Simulation summary

When a surface Mo atom (bonded to H and 10 Mo, and to C and Al of the adsorbate; 0.1 Å above the adsorbate-free surface's top heavy atom) beside reacted AlEt3 (split into C4H10Al (on Mo) and C2H5 (on Mo)) on bare Mo(110) (coverage 0.89 per nm²) is calculated with RPBE ΔSCF on r2SCAN+rVV10 geometries (remark: its lab check passed, but had no case like this; other products may be lower), the Mo 3d5/2 core-level binding energy relative to E_F (calibrated against one experimental peak) is 227.78 eV and the molybdenum 3d5/2 core-electron binding energy shift (ΔCEBE) from the same level in the substrate is -0.12 eV.